Calculated properties

* BaHCl(100) surface [P4/nmm, No. 129], 8.7 Å thick: MACE-MPA-0 (machine-learned potential) E_surf 0.44 J m-2
* hexagonal MgB2(11-20) surface, 7.7 Å thick: GGA-PBEsol near-Fermi-level density of states (DOS, window half-width ≈ 0.2 eV) 0.338 states/eV per atom
* wurtzite AlSb(10-10) surface, 11.3 Å thick: HSE06@PBE electron affinity (EA) 3.57 eV [measured: AlSb (cubic, F-43m): electron affinity 3.6 eV]
* Ni2Ge [P63/mmc], (10-10) surface, 10.5 Å film: GGA-PBE vacuum work function 4.76 eV